First-principles data

Q: What does r2SCAN meta-GGA give for Fe4Ni5(010) (No. 71) (film thickness 13.2 Å) (remark: doubtful: a label or description may not fit the structure that was computed)?
A: The net magnetization is 1.72 μ_B/atom.

Q: What does GGA-PBEsol give for Fe5O8(100) (No. 12) (film thickness 9.5 Å)?
A: The net magnetization is 1.07 μ_B/atom.

Q: What does HSE06 hybrid DFT give for Ba2SrLaRuZnO8 (No. 38)?
A: The net magnetization is 0.21 μ_B/atom.

Q: What does HSE06 hybrid DFT give for Fe3PtPd2(110) (No. 47) (film thickness 4.3 Å)?
A: The net magnetization is 1.87 μ_B/atom.

Task: estimate the r2SCAN meta-GGA result for the (100) surface of V3Co7 (C2/m) (6.2 Å film) (remark: doubtful).
Answer: net magnetization 0.30 μ_B/atom

Task: estimate the r2SCAN+D3(BJ) result for BaVO3 (No. 166).
Answer: net magnetization 0.20 μ_B/atom

Task: estimate the HSEsol result for a (110) film of W2IrRh (about 8 Å thick, with Co for the outermost Rh).
Answer: net magnetization 0.10 μ_B/atom

Task: estimate the GGA-PBEsol result for SrCuCrAs2(100) (No. 119) (film thickness 6.0 Å).
Answer: net magnetization 0.51 μ_B/atom

Q: What does r2SCAN+rVV10 give for Cs2NaMnH6(11-20) (No. 164) (film thickness 6.2 Å)?
A: The net magnetization is 0.20 μ_B/atom.

Task: estimate the MS-PBEl result for a (001) film of NbGe (about 10 Å thick, with Mn for the outermost Nb).
Answer: net magnetization 0.41 μ_B/atom

Task: estimate the GGA-PBEsol result for LaCeNi2Bi2 (No. 115) (remark: doubtful).
Answer: net magnetization 0.14 μ_B/atom

Task: estimate the r2SCAN meta-GGA result for the (11-20) facet of potassium hexafluoroiridate(V) (No. 166) (film thickness 7.6 Å).
Answer: net magnetization 0.25 μ_B/atom